{"compound": "Ti3SnN2", "space_group": "P63/mmc, No. 194", "method": "optB88-vdW", "remark": "doubtful: it includes the strain energy of another functional's geometry", "formation energy per atom [eV/atom]": -1.41}